{"compound": "Ni4P2Zr(001) surface", "space_group": "P42/mnm, no. 136", "system": "film thickness 8.9 Å", "method": "r²SCAN", "γ_surf [J/m²]": 2.1}
{"compound": "Rb2Cu2HfTe4", "space_group": "C2/m", "system": "(110) surface, 11.9 Å film", "method": "TM", "remark": "doubtful: it includes the strain energy of another functional's geometry", "γ_surf [J/m²]": 0.4}